First-principles data

Calculations on an O atom (bonded to 3 Ga at 1.86 to 2.00 Å) in a-InGaO (In:Ga = 1:2) (quenched structure 6, no defects) with HSE06 on r2SCAN geometries (remark: such values missed their lab check; a learned potential made the glass) yield a ¹⁷O NMR quadrupolar coupling parameter C_Q of 5.69 MHz.